Calculated properties

crystal, symmetry, functional, inversion energy by r2SCAN (negative if inverted) [eV]
Ti2C, Fd-3m, r²SCAN with spin-orbit coupling, -0.70
tetragonal SnHg2SiAs4, "I-4, no. 82", r²SCAN with spin-orbit coupling, -0.37
rhombohedral In4CdSb4S, "R3m, no. 160", r²SCAN with spin-orbit coupling, -0.18
rock-salt LaP, Fm-3m, r²SCAN with spin-orbit coupling, 0.23